DFT results

tetragonal Rh-Cu-Al compound Rh₂CuAl (#123) (keeping the Ni₂CuAl lattice) was studied in r2SCAN meta-GGA, where its ⟨d_NN⟩ equals 2.478 angstrom and its ⟨d_NN⟩ (Rh site, 12-fold coordination) equals 2.516 angstrom.
Within r²SCAN+D3(BJ), Sn4SSe7 (P3m1) (on the lattice of Pt4SSe7) is found to have a ⟨d_NN⟩ of 2.620 angstrom and a ⟨d_NN⟩ (Sn site, 6-fold coordination) of 2.624 angstrom.